reaction RuO(dmpd)* → RuO* + dmpd* on Ru(0001), dmpd: 2,4-dimethylpentadienyl by rev-vdW-DF2 (remark: close to its periodic image, so may depend on the cell's size; the barrier may be far too high, as the path may not begin at the reactant's lowest pose; the saddle is mainly another motion than the bond's breaking) -> Ru-C distance in the transition state (breaking bond) 3.67 Å, magnitude of the transition state's imaginary frequency (rigid slab) 105 cm-1, net Bader charge on the adsorbate in the transition state -1.07 e, zero-point correction to the forward barrier -0.02 eV
the reaction Ru(CH3)Cl(CO)3* → RuCl(CO)3* + CH3* on Al/Ru-terminated RuAl(110) by rev-vdW-DF2 -> Ru-C distance in the transition state (breaking bond) 2.53 Å, magnitude of the transition state's imaginary frequency (rigid slab) 67 cm-1, net Bader charge on the adsorbate in the transition state -2.00 e, zero-point correction to the forward barrier -0.09 eV